Computed values

| Crystal | Symmetry | Theory | B0 [GPa] |
|---|---|---|---|
| NdAlO3 perovskite | R-3c, no. 167 | r²SCAN+U | 207 |